First-principles data

crystal	system	functional	remark	activation barrier (from the adsorbed state) [eV]	transition-state energy (relative to the separated reactants) [eV]	reverse barrier (from the adsorbed products) [eV]	overall barrier (largest rise from any state to a later one, desorption included) [eV]
am-Al2O3 with 7.2 F per nm² of surface	ligand transfer F* + AlCl(CH3)2 → Cl* + AlF(CH3)2, which hands Cl to a top Al atom (originally bonded to 2 O and 2 F), 1.11 nm² cell	HSE06-D3(BJ)//r2SCAN+rVV10	r2SCAN+rVV10 missed its lab check on barriers; a higher saddle may lie on the way; one patch of a glass that a learned potential made; the surface is metastable, as it has a lower form	0.85	-1.18	0.09	2.01